DFT results

HfTiGeSi3 (C2) was studied in optB88-vdW (remark: doubtful: it includes the strain energy of another functional's geometry), where its formation enthalpy equals -0.36 eV atom⁻¹.
A neutral v_Hf center in HfNbCN (P-6m2, no. 187) (32-atom host supercell) was studied in PBE, where its average DOS within approximately ±0.4 eV of the Fermi level equals 0.254 states/eV per atom.
AgBiMo2O8 (I-4, no. 82) was studied in PBE+U, where its electron effective mass equals 1.57 m₀.
ordered Ga0.2Al0.6In0.2Sb (Cm, no. 8) was studied in PBEsol, where its formation enthalpy equals -0.10 eV atom⁻¹.